Simulation summary

Compound & Functional & Y-C bond length to the leaving ligand in the reactant [Å] & Total Mayer-Wiberg bond order to the leaving ligand & Relaxed force constant of the breaking bond [N/m] & q_Bader(LG), reactant (LG = leaving group) [e] & Unrelaxed electronic dissociation energy [kJ mol⁻¹] \\
\hline
gas-phase reaction YCp2(iPr) → YCp2 + iPr & PBE0-D3(BJ) & 2.368 & 0.68 & 137 & -0.62 & 291 \\